Task: estimate the PET-OMat-S (machine-learned potential) result for SnGeN2 (R3m).
Answer: energy of formation 0.11 eV/atom

Task: estimate the DFT (LDA) result for TiAl (P-6m2).
Answer: density of states within about 0.2 eV of the Fermi level 1.226 states/eV per atom and mean Fermi velocity 2.981 10⁵ m/s

Q: What does PET-OMat-S (machine-learned potential) give for ordered Hf0.5Zr0.5O2 (I-4m2)?
A: The volume is 14.4 Å³/atom.

Q: What does DFT-PBEsol give for α-trisilicon tetranitride (P31c) (uniaxially strained by -0.5% along [11-20])?
A: The mean electron mass is 0.69 m_e.
Experimentally, Si3N4 (amorphous) has an electron mass of 0.5 m_e (film, approximate value).

Task: estimate the DFT-PBEsol result for TiNiSi2 (Pmn21) ((001) biaxial strain, ε = -0.8%).
Answer: volume 12.6 Å³/atom

Q: What does DFT-PBE give for CoFe (P-6m2) (-1.5% biaxial (0001) strain at constant perpendicular cell length)?
A: The lowest optical phonon at the zone centre (negative if imaginary) is 60.96 cm⁻¹.

Task: estimate the PBE+D3(BJ) result for Sn2S2SeTe (P3m1) ((0001) biaxial strain, ε = -1%).
Answer: volume 24.9 Å³/atom

Task: estimate the DFT-PBE result for Ti2CN (R-3m) (with the lattice vectors of Hf2CN).
Answer: mean distance to the nearest neighbour 2.295 Å and mean distance from the Ti site to its 6 nearest neighbours 2.304 Å

Q: What does PET-OMat-S (machine-learned potential) give for Hf3ZrNb2N6 (P3m1) ((0001) biaxial strain, ε = +1.2%)?
A: The energy relative to the unstrained cell is 3.654 meV/atom and the mean in-plane stress, positive in tension is 4.218 GPa.

Task: estimate the DFT-PBEsol result for HfMo5CN5 (P3m1).
Answer: calculated band gap 0.00 eV

Q: What does DFT (LDA) give for NbW2Mo3 (C2/m) ((001) biaxial strain, ε = -1.6%)?
A: The density of states within about 0.2 eV of the Fermi level is 0.479 states/eV per atom and the mean in-plane stress, positive in tension is -9.028 GPa.

Q: What does DFT-PBEsol give for MgGaAlSe4 (I-4)?
A: The lowest optical phonon at the zone centre (negative if imaginary) is 77.00 cm⁻¹, the mean electronic relative permittivity is 6.223, the long-wavelength refractive index (mean over directions) is 2.495 and the birefringence (extraordinary less ordinary index) is 0.059.

Task: estimate the revPBE result for ZrHf3N4 (Cmmm).
Answer: calculated band gap 0.00 eV

Q: What does DFT-PBEsol give for wurtzite BeO (P63mc) (+3% uniaxial strain along [0001], other dimensions held)?
A: The energy relative to the unstrained cell is 8.452 meV/atom and the uniaxial stress, positive in tension is 13.33 GPa.

Task: estimate the DFT (LDA) result for YSc2In3N6 (P4mm) (0% unlike-species pairs, P4mm ordering) (remark: doubtful: it includes the strain energy of another functional's geometry).
Answer: energy relative to the P4mm order with 40% unlike pairs -9.638 meV/atom

Task: estimate the DFT-PBEsol result for Ta2Nb2Si3Ge (Pm) (+1.5% biaxial strain in the (001) plane, other dimensions held).
Answer: density of states within about 0.2 eV of the Fermi level 0.426 states/eV per atom, energy relative to the unstrained cell 7.668 meV/atom and mean in-plane stress, positive in tension 5.057 GPa